Calculated properties

Crystal & Symmetry & Theory & States at the Fermi level [per eV per atom] \\
\hline
MgTiIr$_4$Zn$_2$ & P4/mmm & DFT (r2SCAN) & 0.34 \\